Crystal	Symmetry	System	Functional	Remark	Result	experiment
orthorhombic Sb₂Se₃	-	two-dimensional crystal, thickness of 2 layers	LDA	-	electron affinity χ 4.60 eV	Sb2Se3 (Pnma): electron affinity 4.15 eV
LaRuSbO₆	P312, No. 149	(11-20) surface plane, thickness t = 7.9 Å	HSE06	-	average distance from each atom to its closest neighbor 1.968 Å; separation of the film's two opposite outermost atomic planes 6.941 Å; shortest interatomic distance 1.794 Å	-
ZrRh₂	-	thin film exposing the (100) face, t ≈ 11 Å, outermost Rh atoms replaced with Pt	BEEF-vdW	-	density of states within about 0.2 eV of the Fermi energy 0.784 states/eV per atom	-
Mg₂CdSe₃	C2/m, No. 12	-	PBEsol	doubtful: a label or description may not fit the structure that was computed	alloy formation enthalpy from the P3121 parent compounds CdSe and MgSe 17.26 meV per atom	-
Ru2Pd2SbAs	P-4m2	-	r2SCAN	-	crystallographic density D_x 9.862 g/cm^3; average distance from each atom to its closest neighbor 2.513 Å; average nearest-neighbor distance around Sb (CN = 8) 2.613 Å; average nearest-neighbor distance around As (CN = 8) 2.505 Å	-
Sr₃PtGa₃Ge₂	P-62m, No. 189	-	PBEsol	-	bulk modulus B_0 59 GPa	-
PbBi2S4	R-3m	neutral Bi vacancy, 28-atom cell, from the pure elements	HSE06	doubtful: it includes the strain energy of another functional's geometry	formation enthalpy 4.25 eV	-
BaLaFeNbO₆	I-4, No. 82	S atom occupying an O lattice site (S(O)) (6-fold site), 1 of 24 replaced	PBEsol+DMFT	-	largest long-lived d-shell local moment in the paramagnetic state 3.829 μ_B; largest unscreened (instantaneous) d-shell local moment 3.856 μ_B	-